compound & system & functional & remark & Ga 1s binding energy shift in the initial-state approximation, relative to the Ga mean in the pristine film [eV] & Ga 1s BE shift (initial state only, same atom, defective minus pristine) [eV] \\
\hline
amorphous InGaZnO$_4$ with a low mass density of 4.75 g cm⁻³ & Ga atom (neighbours O at 1.83, 1.85 and 1.92 Å; H at 1.61 Å; nearest metal In at 2.90 Å; 1.61 Å from the defect) at interstitial H (charge -1; as H on metal; nearest metals Ga at 1.6 Å, In at 2.2 Å, Zn at 3.5 Å, Zn at 3.8 Å and In at 4.0 Å) & r2SCAN meta-GGA & not checked against measurements; a learned potential made the glass; usually not the lowest form at this charge; without the cell's charged background, about 0.2 eV higher per unit of positive charge; with the core hole its sign may differ & 0.12 & -0.23 \\